DFT results

With AK13, we obtain for SbScSe2Te (Cm) a calculated band gap of 1.2 eV.

Calculations on RbLiZnO2 (P3m1) with MACE-MPA-0 (machine-learned potential) yield an elastic constant C44 of 30.71 GPa, a Poisson's ratio (Hill average) of 0.266, a longitudinal speed of sound in a polycrystal of 5.067 km/s, a transverse speed of sound in a polycrystal of 2.863 km/s and an elastic Debye temperature of 392.8 K.

Calculations on L12 FePt3 (Pm-3m) (+1.5% uniaxial strain along [110]) with MACE-MPA-0 (machine-learned potential) (remark: not the ground state) yield an energy relative to the unstrained cell of 2.621 meV/atom and a uniaxial stress, positive in tension of 3.591 GPa.

Calculations on Pb2PtS6 (C2/m) with rVV10 yield a formation energy of -0.3 eV/atom.

Calculations on Ag2CO3 (P21/m) (+0.75% biaxial strain in the (010) plane) with r2SCAN yield an energy relative to the unstrained cell of 0.396 meV/atom and a mean in-plane stress, positive in tension of 0.680 GPa.

With PBEsol, we obtain for YCo2Ge2 (I4/mmm) a resistivity times mean free path, ρλ (along c) of 10.27 10⁻¹⁶ Ω m².

With PBEsol, we obtain for CdAg6Al (P-6m2) a resistivity at 300 K of 5 μΩ cm.

Calculations on MnSi2 (P6422) (on the lattice of VSi2) with HSE06 (remark: doubtful; without LO-TO splitting) yield a highest zone-center phonon of 416 cm-1.

Calculations on PtCu3Ag2 (P-3m1) with HSE06 yield a density of states within about 0.2 eV of the Fermi level of 0.254 states/eV per atom, a shear modulus (Hill average) of 48.40 GPa, a Young's modulus (Hill average) of 129.0 GPa, an elastic constant C11 of 226.3 GPa, an elastic constant C12 of 87.80 GPa and an elastic constant C13 of 83.68 GPa.

Calculations on ordered Ga0.75Al0.25N (R3m) (+1.6% uniaxial strain along [11-20]) with PET-OMat-S (machine-learned potential) (remark: without LO-TO splitting) yield a highest zone-center phonon of 748 cm-1.

Calculations on FeCoAl2 (Fm-3m) (at 15 GPa) with MS2 yield a density of states within about 0.2 eV of the Fermi level of 0.401 states/eV per atom and a mean Fermi velocity of 5.119 10⁵ m/s.

Calculations on SrAlF6 (Fm-3m) (+3.6% biaxial strain in the (001) plane) with r2SCAN (remark: without LO-TO splitting) yield a highest zone-center phonon of 613 cm-1.

Calculations on AcAgOSe (P4/nmm) (+1.5% biaxial strain in the (110) plane) with HLE17 yield a calculated smallest direct gap of 1.864 eV.

With vdW-DF2, we obtain for BiGaO2S (P4mm) an electron effective mass of 0.34 m_e.

Calculations on ordered Cs0.5Rb0.5SnBr3 (R32) with MS0 yield a hole mass (harmonic mean over directions) of 0.098 m_e.

Calculations on LiAuSn (P63/mmc) with PBEsol yield a formation energy of -0.5 eV/atom.

Calculations on RbBa2TaO5 (Immm) with HSE06 (remark: without LO-TO splitting) yield a highest zone-center phonon of 693 cm-1.

Calculations on CaSn2Bi (P4/mmm) with PBEsol+D3(BJ) (remark: doubtful) yield a mean Fermi velocity of 6.892 10⁵ m/s.

With HSE06, we obtain for Sr2CuZnO4 (P4/mmm) (+1% biaxial strain in the (001) plane) a volume of 16 Å³/atom.

Calculations on ThTlInF6 (P-6) with N12 yield a mean electronic relative permittivity of 3.243 and a long-wavelength refractive index (mean over directions) of 1.801.

Calculations on PtGeSi (Imm2) with PET-OMat-S (machine-learned potential) yield a lowest optical phonon at the zone centre (negative if imaginary) of -58.64 cm⁻¹.

With HSE06, we obtain for Zn4AsPN6 (Cm) (+1% biaxial strain in the (010) plane) a calculated smallest direct gap of 3.801 eV.

With r2SCAN+D3(BJ), we obtain for H2GaBr5 (P1) a calculated band gap of 3.9 eV.

With BEEF-vdW, we obtain for CdPbC4N4S4 (C2) (remark: doubtful: it relaxed to a cell whose proportions differ from the given one's by over 8%) an electron effective mass of 1.53 m_e.

With LDA, we obtain for Ba2Sr2P2O (I4/mmm) a calculated smallest direct gap of 0.509 eV.

With PBEsol, we obtain for CuAlSn2O6 (R3) (at 8 GPa) a lowest optical phonon at the zone centre (negative if imaginary) of 95.16 cm⁻¹.

Calculations on Ag2NaInBr4 (P2/m) (on the lattice of K2NaInBr4) with SevenNet-l3i5 (machine-learned potential) yield a lowest optical phonon at the zone centre (negative if imaginary) of -63.89 cm⁻¹.

With MACE-MPA-0 (machine-learned potential), we obtain for ordered In0.25Al0.75N (Amm2) a volume of 12 Å³/atom.

With LDA, we obtain for Ti2Se (P63/mmc) (-3.6% biaxial strain in the (0001) plane) a calculated band gap of 0.0 eV.

With rVV10, we obtain for As4Se3 (R-3m) (at 3 GPa) a volume of 23 Å³/atom.

Calculations on Ag2PtF6 (R-3) (+1.5% shear strain between [1-100] and [0001]) with PBEsol yield a static dielectric constant of 7.

Calculations on Ge3Sn3Se2Te4 (C2/m) with r2SCAN (remark: without LO-TO splitting) yield a highest zone-center phonon of 164 cm-1.